When osmium substituting for gallium in wurtzite GaN [P63mc] (charge +2, spin 1/2, about Cs symmetry, nucleus: Ga with 4 N at 1.92 to 2.03 Å, 3.29 Å from the atom with the most spin, mean of 2 alike) is calculated with r²SCAN on HSE06 geometries, the CQ(⁶⁹Ga) is 26.0 MHz and the N↑ − N↓ in the atom's Voronoi cell is 0.008 electrons.